First-principles data

RPBE ΔSCF on r²SCAN+rVV10 geometries run on bare Ru(0001) surface, surface Ru atom (bonded to 9 Ru, and to N of the adsorbate; 0.1 Å above the adsorbate-free surface's top heavy atom) beside intact adsorbed N2, θ = 0.99 nm⁻² finished: BE(Ru 3d5/2) relative to the Fermi edge with single-line experimental calibration = 279.89 eV, Ru 3d5/2 binding energy shift relative to the substrate peak = -0.10 eV
r²SCAN ΔSCF on r²SCAN+rVV10 geometries run on RuAl(110) (clean surface), surface Ru atom (bonded to 6 Al and 4 Ru, and to O of the adsorbate; 0.1 Å above the adsorbate-free surface's top heavy atom; one of 4 alike) beside intact adsorbed RuO4, θ = 1.00 nm⁻² (remark: its lab check passed, but had no case like this; partly dissociated, with a bond stretched by over 18%; its calibration, in a metal, may not carry over; at best metastable, as a reacted form is lower) finished: BE(Ru 3d5/2) relative to the Fermi edge with single-line experimental calibration = 278.95 eV